Simulation summary

With r²SCAN, we obtain for Pd6NiBi in P4/mmm (remark: doubtful) an orbital moment of the most magnetic element of 0.062 μB. Calculations on ScFeC2 in Amm2 (-0.8% biaxial strain in the (001) plane) with r²SCAN (remark: doubtful) yield an orbital moment of the most magnetic element of 0.042 μB, an energy relative to the unstrained cell of 1.086 meV/atom and a mean in-plane stress, positive in tension of -2.099 GPa. With rVV10, we obtain for FeNi2Ga in P4/mmm an orbital moment of the most magnetic element of 0.088 μB. With r²SCAN, we obtain for HfMnCoPt in Pmmm (remark: doubtful: it relaxed to a cell whose proportions differ from the given one's by over 8%) an orbital moment of the most magnetic element of 0.021 μB, a Poisson's ratio (Hill average) of 0.303, a longitudinal speed of sound in a polycrystal of 4.444 km/s, a transverse speed of sound in a polycrystal of 2.364 km/s and an elastic Debye temperature of 315.6 K. Calculations on MnPtCu2 in P4/mmm (at 5 GPa) with GGA-PBEsol yield an orbital moment of the most magnetic element of 0.011 μB. With LDA, we obtain for Fe2CoPdNi4 in P4/mmm an orbital moment of the most magnetic element of 0.066 μB, a Poisson's ratio (Hill average) of 0.302, a longitudinal speed of sound in a polycrystal of 6.314 km/s, a transverse speed of sound in a polycrystal of 3.361 km/s and an elastic Debye temperature of 505.4 K. Calculations on FePt3 in I4/mmm (+1.5% biaxial strain in the (001) plane) with LDA yield an orbital moment of the most magnetic element of 0.096 μB, an energy relative to the unstrained cell of 5.862 meV/atom and a mean in-plane stress, positive in tension of 4.431 GPa. With GGA-PBEsol, we obtain for Ni2FeCo in I-4m2 an orbital moment of the most magnetic element of 0.049 μB, a shear modulus (Hill average) of 111.6 GPa, a Young's modulus (Hill average) of 287.4 GPa, a Poisson's ratio (Hill average) of 0.288, a longitudinal speed of sound in a polycrystal of 6.417 km/s and a transverse speed of sound in a polycrystal of 3.500 km/s. With GGA-PBEsol, we obtain for TiIrCoCu in Pmmm an orbital moment of the most magnetic element of 0.077 μB. With r²SCAN, we obtain for MnGe2 in I4/mcm (remark: doubtful) an orbital moment of the most magnetic element of 0.014 μB. With r²SCAN, we obtain for Co2PtNi in Pmmm an orbital moment of the most magnetic element of 0.086 μB, a Poisson's ratio (Hill average) of 0.315, a longitudinal speed of sound in a polycrystal of 5.241 km/s, a transverse speed of sound in a polycrystal of 2.725 km/s and an elastic Debye temperature of 395.9 K. Calculations on Co3Ga in Pm-3m (-2% biaxial strain in the (001) plane) with WC yield an orbital moment of the most magnetic element of 0.094 μB. Calculations on CsCl-type MnPd (+2.4% biaxial strain in the (001) plane, other dimensions held) with WC (remark: not the ground state) yield an orbital moment of the most magnetic element of 0.014 μB and a mean in-plane stress, positive in tension of 6.237 GPa. With GGA-PBEsol, we obtain for Ni in Fm-3m (+1% biaxial strain in the (110) plane) an orbital moment of the most magnetic element of 0.046 μB, an energy relative to the unstrained cell of 2.611 meV/atom and a mean in-plane stress, positive in tension of 4.172 GPa. With r²SCAN, we obtain for NbCo4Pt in F-43m (+1.5% biaxial strain in the (001) plane) (remark: doubtful) an orbital moment of the most magnetic element of 0.046 μB, an energy relative to the unstrained cell of 5.160 meV/atom and a mean in-plane stress, positive in tension of 4.465 GPa. With GGA-PBEsol, we obtain for CrAu3 in Pm-3m (+2% biaxial strain in the (001) plane) an orbital moment of the most magnetic element of -0.035 μB and a mean in-plane stress, positive in tension of 1.814 GPa. Calculations on FePt2Pd in Pmmm (on the lattice of FePt2Ni) with rVV10 yield an orbital moment of the most magnetic element of 0.068 μB. With LDA, we obtain for Ni3Ag in Pmm2 an orbital moment of the most magnetic element of 0.048 μB. Calculations on Sc5Co4Pb in P4/mmm with r²SCAN (remark: doubtful) yield an orbital moment of the most magnetic element of 0.043 μB. Calculations on CrRh3 in Pm-3m (+2% biaxial strain in the (001) plane) with GGA-PBEsol yield an orbital moment of the most magnetic element of -0.001 μB, an energy relative to the unstrained cell of 14.29 meV/atom and a mean in-plane stress, positive in tension of 8.587 GPa. Calculations on D03 Fe3Al (-0.75% uniaxial strain along [110]) with GGA-PBEsol yield an orbital moment of the most magnetic element of 0.053 μB, an energy relative to the unstrained cell of 0.433 meV/atom and a uniaxial stress, positive in tension of -1.512 GPa. Calculations on TiNiCo2 in P4/mmm (at 2.5 GPa) with GGA-PBEsol yield an orbital moment of the most magnetic element of 0.046 μB. Calculations on RbCo2Se2 in I4/mmm (on the lattice of CsCo2Se2) with r²SCAN (remark: doubtful) yield an orbital moment of the most magnetic element of 0.100 μB. With GGA-PBEsol, we obtain for B2 CoFe an orbital moment of the most magnetic element of 0.055 μB.